r²SCAN+SOC predicts that TaNi [P4/mmm] has a density of states within about 0.2 eV of the Fermi level of 0.914 states/eV per atom.